Simulation summary

When the NbSi2 film grown by thermal ALD from successive NbI5, SiH4 and H2 exposures, in that order, on Si-terminated NbSi2(10-12) (doses: 10 Pa for 2 s then 100 Pa for 10 s then 100 Pa for 10 s, with 5 s purges) is calculated with a mean-field microkinetic model on rev-vdW-DF2 (worse than guessing on published processes) (remark: this model missed its lab check; saturation is unsure, as dense layers rebuild the surface; by-products leave only because the model's crowding weakens their binding; self-limited growth; the outcome rests on a by-product's vapour pressure, which is very unsure), the net areal density of Nb atoms added per cycle at 100 °C is 2.2 atoms/nm² and the net areal density of Si atoms added per cycle at 100 °C is 4.2 atoms/nm².